Calculated properties

We ran r2SCAN+D4 on BaLaS2F in P4/nmm (-1% biaxial strain in the (100) plane) and found that its elastic strain energy is 1.595 meV/atom and its mean in-plane stress (negative in compression) is -0.992 GPa. When In2GaTe2Se in P-3m1 (-1.5% biaxial strain in the (11-20) plane) is calculated with r2SCAN+SOC, the elastic strain energy is 2.934 meV/atom and the mean in-plane stress (negative in compression) is -1.191 GPa.